Calculated properties

a bilayer of α-In2Se3 (fourfold side up) on α-In2Se3 (fourfold side down) in AbBcA BaCcB stacking, at -2% biaxial strain, sites lettered from the bottom, anions in capitals
functional: rev-vdW-DF2 with spin-orbit coupling
remark: not checked against measurements; a layer's own planes slip at some shifts, so it may keep its form only by symmetry
V_top − V_bottom (mean electrostatic potential at each layer's atoms): 28.6 mV

antiparallel bilayer ZrSe2 with AbC AcB stacking, under a normal load of 2 GPa, stacking sequence read from the bottom, uppercase = anion
functional: rev-vdW-DF2 with spin-orbit coupling
remark: not checked against measurements
V_top − V_bottom (mean electrostatic potential at each layer's atoms): 84.5 mV